Simulation summary

DFT (PBEsol) predicts that Hf$_{0.5}$Zr$_{0.5}$O$_{2}$ (polar orthorhombic Pca2₁) doped with Er on 6.25% of the cation sublattice and charge-balanced by vacancies on 1.56% of O sites (biaxially strained (+2%) (001) film, single Hf$_{15}$Zr$_{15}$Er$_{2}$O$_{63}$ SQS, coherent polarization reversal by exchange of the polar and nonpolar spacer layers) (remark: not checked against measurements) has a relative energy of the reversed state (initial state = 0, dopants not redistributed) of 8.7 meV per formula unit and a half of the polarisation reversal 2P_s along the c-axis of 42.2 μC/cm2.
DFT (r2SCAN) predicts that HfO$_{2}$ (polar orthorhombic Pca2₁) doped with Er on 6.25% of the cation sublattice and charge-balanced by vacancies on 1.56% of O sites ((001) film, +2% biaxial strain, Hf$_{30}$Er$_{2}$O$_{63}$ SQS cell, homogeneous polarization switching via the tetragonal phase) (remark: not checked against measurements; the tetragonal structure is no minimum here, so the path may pass by others) has a relative energy of the reversed state (initial state = 0, dopants not redistributed) of 14.0 meV per formula unit and a half of the polarisation reversal 2P_s along the c-axis of 40.0 μC/cm2.
DFT (PBEsol) gives polar orthorhombic (Pca21) ZrO$_{2}$ with Mg on 6.25% of the cation sites and Ta on 12.5% of the cation sites (no applied stress, Zr$_{26}$Ta$_{4}$Mg$_{2}$O$_{64}$ quasirandom supercell (one configuration), homogeneous reversal via polar-spacer layer interchange) (remark: not checked against measurements) a relative energy of the reversed state (initial state = 0, dopants not redistributed) of 0.6 meV per formula unit and a half of the polarisation reversal 2P_s along the c-axis of 53.0 μC/cm2.
r2SCAN+rVV10 gives polar orthorhombic (Pca21) ZrO$_{2}$ with Sr on 6.25% of the cation sites and Ta on 12.5% of the cation sites (zero stress, single Zr$_{26}$Ta$_{4}$Sr$_{2}$O$_{64}$ SQS, homogeneous polarization switching via the tetragonal phase) (remark: not checked against measurements; the tetragonal structure is distorted) a relative energy of the reversed state (initial state = 0, dopants not redistributed) of -13.7 meV per formula unit and a half of the polarisation reversal 2P_s along the c-axis of 49.7 μC/cm2.
DFT (r2SCAN) gives polar orthorhombic (Pca21) Hf0.5Zr0.5O2 with Mg on 3.12% of the cation sites and Ta on 6.25% of the cation sites (stress-free, one quasi-random Zr15Hf14Ta2MgO64 cell, uniform polarization reversal with the polar and spacer layers swapping roles) (remark: not checked against measurements) a relative energy of the reversed state (initial state = 0, dopants not redistributed) of -1.1 meV per formula unit and a half of the polarisation reversal 2P_s along the c-axis of 51.5 μC/cm2.
r2SCAN+rVV10 predicts that o-Hf$_{0.75}$Zr$_{0.25}$O$_{2}$ (Pca2₁, polar) with 6.25% of O sites vacant and uncompensated (no applied stress, Hf$_{24}$Zr$_{8}$O$_{60}$ quasirandom supercell (one configuration), homogeneous reversal via polar-spacer layer interchange) (remark: not checked against measurements; an electronic state is unsure; a structure wasn't relaxed in its final electronic state) has a relative energy of the reversed state (initial state = 0, dopants not redistributed) of 20.7 meV per formula unit.
DFT-LDA predicts that HfO$_{2}$ (polar orthorhombic Pca2₁) doped with La on 6.25% of the cation sublattice and charge-balanced by vacancies on 1.56% of O sites (biaxially strained (0%) (111) film, single Hf$_{30}$La$_{2}$O$_{63}$ SQS, coherent polarization reversal by exchange of the polar and nonpolar spacer layers) (remark: not checked against measurements) has a relative energy of the reversed state (initial state = 0, dopants not redistributed) of 30.2 meV per formula unit and a half of the polarisation reversal 2P_s along the c-axis of 49.9 μC/cm2.
DFT (r2SCAN) predicts that HfO$_{2}$ (polar orthorhombic Pca2₁) doped with Sc on 6.25% of the cation sublattice and charge-balanced by vacancies on 1.56% of O sites (biaxially strained (+2%) (111) film, single Hf$_{30}$Sc$_{2}$O$_{63}$ SQS, coherent polarization reversal by exchange of the polar and nonpolar spacer layers) (remark: not checked against measurements) has a relative energy of the reversed state (initial state = 0, dopants not redistributed) of 3.5 meV per formula unit and a half of the polarisation reversal 2P_s along the c-axis of 42.2 μC/cm2.
DFT-LDA predicts that polar o-ZrO$_{2}$ co-doped with cation-site Ta (6.25%) and anion-site N (3.12%) (no applied stress, Zr$_{30}$Ta$_{2}$O$_{62}$N$_{2}$ quasirandom supercell (one configuration), homogeneous reversal via polar-spacer layer interchange) (remark: not checked against measurements) has a relative energy of the reversed state (initial state = 0, dopants not redistributed) of 12.5 meV per formula unit and a half of the polarisation reversal 2P_s along the c-axis of 57.4 μC/cm2.
r2SCAN+rVV10 predicts that the polar orthorhombic Pca21 phase of ZrO$_{2}$ codoped with nitrogen on 1.56% and chlorine on 1.56% of the anion sites (stress-free Zr$_{32}$O$_{62}$NCl supercell, uniform polarization switching with interchange of the polar and nonpolar layers) (remark: not checked against measurements) has a relative energy of the reversed state (initial state = 0, dopants not redistributed) of 38.8 meV per formula unit and a half of the polarisation reversal 2P_s along the c-axis of 49.2 μC/cm2.